Computed values

Task: estimate the revPBE+D3(BJ) result for Al3NSb2 (P3m1) (remark: doubtful).
Answer: mean density of states in a window of roughly ±0.4 eV centred on EF 0.235 states/eV per atom

Q: What does GFN1-xTB (tight binding) give for a neutral silicon-site vacancy (site 1 of 3) in ordered Ge0.125Si0.875 (No. 146) (32-atom cell)?
A: The mean density of states in a window of roughly ±0.4 eV centred on EF is 0.290 states/eV per atom.

Task: estimate the r²SCAN result for substitutional phosphorus on the selenium site in a sheet of NbSSe (8.33% P) (remark: doubtful: the cells may differ in a second way, such as a distortion that only some of them made, so their differences needn't come from the stated change).
Answer: mean density of states in a window of roughly ±0.4 eV centred on EF 0.618 states/eV per atom

Q: What does PBEsol give for IrPtCu (P3m1) (remark: doubtful)?
A: The mean density of states in a window of roughly ±0.4 eV centred on EF is 1.135 states/eV per atom.

Task: estimate the r²SCAN result for C4Nb2TaTi (No. 10).
Answer: mean density of states in a window of roughly ±0.4 eV centred on EF 0.320 states/eV per atom

Task: estimate the PBEsol result for the neutral nitrogen interstitial in CoNiSi4 (No. 59) (24-atom cell).
Answer: mean density of states in a window of roughly ±0.4 eV centred on EF 0.176 states/eV per atom

Task: estimate the WC result for a neutral tantalum-site vacancy in C2HfTa (No. 166) (32-atom cell).
Answer: mean density of states in a window of roughly ±0.4 eV centred on EF 0.226 states/eV per atom

Task: estimate the r²SCAN result for substitutional aluminum on the tin site in hexagonal Ni3Sn (1 in 6).
Answer: mean density of states in a window of roughly ±0.4 eV centred on EF 0.733 states/eV per atom

Task: estimate the PBE+D3(BJ) result for Bi substituting for W (site 2 of 2) in TaW2MoSe8 (P3m1) (12.5% Bi).
Answer: mean density of states in a window of roughly ±0.4 eV centred on EF 0.315 states/eV per atom

Q: What does LAK give for substitutional mercury on the aluminum site (site 3 of 3) in D023 Al3Zr (No. 139) (4.17% Hg)?
A: The mean density of states in a window of roughly ±0.4 eV centred on EF is 0.243 states/eV per atom.

Q: What does PBE give for substitutional gallium on the silicon site (site 1 of 2) in Fe3Mn3Si2 (No. 187) (25% Ga)?
A: The mean density of states in a window of roughly ±0.4 eV centred on EF is 1.034 states/eV per atom, the spin polarisation in the vicinity of the Fermi level is 3.11 %, the net spin magnetisation per cell is 17.32 μ_B and the largest single-site spin moment (m_max) is 1.497 μ_B.

Task: estimate the PBEsol result for Al4MoTi (No. 38) (under -1% of biaxial strain in the (010) plane (on the ordered crystal's own axes)).
Answer: mean density of states in a window of roughly ±0.4 eV centred on EF 0.619 states/eV per atom

Q: What does LDA give for substitutional gallium on the aluminum site (next to 8 Al, 2 Nb and 2 Ta) in ordered Ta0.5Nb0.5Al3 (No. 12) (1 in 18)?
A: The mean density of states in a window of roughly ±0.4 eV centred on EF is 0.167 states/eV per atom.

Task: estimate the PBEsol result for a neutral Sn vacancy in α-Sn (Fd-3m) (32-atom cell).
Answer: mean density of states in a window of roughly ±0.4 eV centred on EF 0.338 states/eV per atom

Task: estimate the PBE result for CGeSi6 (No. 156).
Answer: mean density of states in a window of roughly ±0.4 eV centred on EF 0.104 states/eV per atom

Task: estimate the r²SCAN result for a neutral niobium-site vacancy (site 1 of 2) in CrNb3S6 (No. 182) (40-atom cell).
Answer: mean density of states in a window of roughly ±0.4 eV centred on EF 0.187 states/eV per atom, spin polarisation in the vicinity of the Fermi level 29.90 %, net spin magnetisation per cell 10.36 μ_B and largest single-site spin moment (m_max) 2.660 μ_B

Q: What does PBEsol give for substitutional gallium on the silicon site (site 1 of 3) in CGe4Si3 (No. 160) (1 in 12)?
A: The mean density of states in a window of roughly ±0.4 eV centred on EF is 0.122 states/eV per atom.

Q: What does rev-vdW-DF2 give for substitutional tin on the titanium site (site 2 of 2) in ordered Hf0.5Ti1.5N (No. 38) (8.33% Sn)?
A: The mean density of states in a window of roughly ±0.4 eV centred on EF is 0.536 states/eV per atom.

Q: What does PBE give for substitutional oxygen on the nitrogen site in delta-NTi (1 in 16)?
A: The mean density of states in a window of roughly ±0.4 eV centred on EF is 0.423 states/eV per atom.

Task: estimate the rSCAN result for a neutral Al-on-B antisite in AlBAsSb (R3m) (28-atom cell).
Answer: mean density of states in a window of roughly ±0.4 eV centred on EF 0.125 states/eV per atom

Task: estimate the PBEsol result for Li substituting for Pd in PdNiSi2 (Pmc21) (25% Li).
Answer: mean density of states in a window of roughly ±0.4 eV centred on EF 0.283 states/eV per atom

Q: What does LDA give for a sheet of CdNiTiTe4?
A: The mean density of states in a window of roughly ±0.4 eV centred on EF is 0.849 states/eV per atom.

Task: estimate the PBE+D3(BJ) result for a neutral tungsten-site vacancy (next to 6 S) in S4Se4TaW3 (No. 156) (36-atom cell).
Answer: mean density of states in a window of roughly ±0.4 eV centred on EF 0.310 states/eV per atom

Task: estimate the r²SCAN result for substitutional vanadium on the titanium site (site 1 of 2) in N5Ti4Zr4 (No. 115) (1 in 8).
Answer: mean density of states in a window of roughly ±0.4 eV centred on EF 0.511 states/eV per atom, spin polarisation in the vicinity of the Fermi level -0.57 %, net spin magnetisation per cell 1.019 μ_B and largest single-site spin moment (m_max) 1.943 μ_B